Simulation summary

LDA gives RbCdInBr6 (space group P312, trigonal) (remark: doubtful: it relaxed to a cell whose proportions differ from the given one's by over 8%) a ΔHf of -1.5 eV/atom.
r2SCAN gives HoVO4 (space group I41/amd, tetragonal) a ΔHf of -3.2 eV/atom.
HSE06 predicts that Au4GeBi2 (space group P21/m, monoclinic) (remark: doubtful: it includes the strain energy of another functional's geometry) has a ΔHf of 0.1 eV/atom.
PET-OMAD-S (machine-learned potential) gives Ru3Pd3Al5Ga (space group Cmm2, orthorhombic) a ΔHf of -0.8 eV/atom.